We ran DFT (PBEsol) on orthorhombic Na3TaS2Se2 in Fmm2 (remark: without LO-TO splitting) and found that its highest optical phonon frequency at Γ is 424 cm^-1.

We ran DFT (PBEsol) on triclinic YO2 in P-1 (remark: without LO-TO splitting) and found that its highest optical phonon frequency at Γ is 1015 cm^-1.

We ran optPBE-vdW on monoclinic GaCl in C2/m and found that its V/N is 28.8 A^3/atom.

We ran DFT (PBEsol) on monoclinic HgGe2ZnTe4 in C2/m and found that its bulk modulus B_0 is 58 GPa.

We ran SCAN+rVV10 on trigonal CdZn3SSe3 in P3m1 and found that its formation enthalpy is -0.75 eV/atom.

When trigonal RbPbIrH6 in P3m1 is calculated with DD-r2SCANH, the theoretical energy gap is 3.52 eV.

When orthorhombic CaO3 in Aea2 (+1.5% biaxial strain in the (001) plane) is calculated with DFT (PBEsol), the V/N is 12.1 A^3/atom.

We ran DFT (PBEsol) on orthorhombic TaVNi6 in Cmmm (+3% uniaxial strain along [100], other dimensions held) (remark: without LO-TO splitting) and found that its highest optical phonon frequency at Γ is 275 cm^-1.

When α-Ta2C in P-3m1 (+2.4% shear strain between [11-20] and [1-100]) is calculated with LDA (VWN), the D(E) averaged from about 0.2 eV below to about 0.2 eV above E_F is 0.250 states/eV per atom.

We ran DFT (PBEsol) on LaScGa2 in P4/mmm (+1% uniaxial strain along [001]) (remark: without LO-TO splitting) and found that its highest optical phonon frequency at Γ is 200 cm^-1.

When orthorhombic ScAlO3 in Pmn2_1 is calculated with DFT (PBEsol), the lowest zone-center optical phonon frequency (negative if imaginary) is -69.44 cm^-1, the mean clamped-ion dielectric constant is 2.853 and the long-wavelength refractive index n_∞ averaged over polarisation directions is 1.689.

When orthorhombic Ti4Ta4SiGe3 in Amm2 (-2.4% biaxial strain in the (100) plane) is calculated with HSE06 hybrid DFT, the theoretical energy gap is 0.00 eV.